DFT results

With r2SCAN, we obtain for BaAgZn₂Ga in Imm2 (under 3 GPa) a density of states within about 0.2 eV of the Fermi level of 0.410 states/eV per atom. Calculations on NiPdZn₂As₂ in P-4m2 with WC yield a density of states within about 0.2 eV of the Fermi level of 0.348 states/eV per atom. Calculations on Mo₂Ru₂CN in Pm with PBEsol yield a density of states within about 0.2 eV of the Fermi level of 0.556 states/eV per atom, a shear modulus (Hill average) of 139.6 GPa, a Young's modulus (Hill average) of 366.4 GPa, a Drude plasma energy (mean over directions) of 3.300 eV, a resistivity times mean free path, ρλ (mean over directions) of 16.22 10⁻¹⁶ Ω m² and a Poisson's ratio (Hill average) of 0.312. Calculations on EuMn₂Bi₂ in P-3m1 with r2SCAN (remark: not the ground state) yield a density of states within about 0.2 eV of the Fermi level of 0.556 states/eV per atom, a spin polarisation near the Fermi level of -8.61 %, a shear modulus (Hill average) of 21.56 GPa, a Young's modulus (Hill average) of 54.54 GPa, an elastic constant C11 of 69.69 GPa and an elastic constant C12 of 24.69 GPa.